Simulation summary

[SevenNet-0 (machine-learned potential)] orthorhombic BiSbSn2O7 (space group Imma, orthorhombic) (remark: doubtful: the cell and its end members may not have kept one structure): mixing enthalpy with respect to Fd-3m Bi2Sn2O7 and Fd-3m Sb2Sn2O7 = -4.937 meV per atom